Si(001)-(2×1) surface terminated with hydrogen except at the reaction site, band of the antisymmetric Si-H stretch of SiH2 bonded to Ge and Si (one mode per cell) at the reacting site after the step Si2H6(g) → Si2H5* + H* (at the two atoms of one dimer (bare Si and bare Ge)), 2.4 nm² surface cell / r²SCAN+rVV10 (remark: the product may have lower forms) / mean length of the stretching bonds: 1.488 Å / Cartesian force constant between the bond's two atoms (along the bond): 16.5 eV/Å²
a-SiO₂ (4.1 OH/nm²), band of the antisymmetric Si-O stretch of O bonded to two Si (one mode per cell) at the reacting site after the step O-H* + SiPh(OMe)3 → O-SiPh(OMe)2* + MeOH, 1.5 nm² surface cell / r²SCAN+rVV10 (remark: one small patch, and a learned potential made the glass; the product may have lower forms) / mean length of the stretching bonds: 1.639 Å / Cartesian force constant between the bond's two atoms (along the bond): 22.9 eV/Å² / share of the named motion in the band: 52 %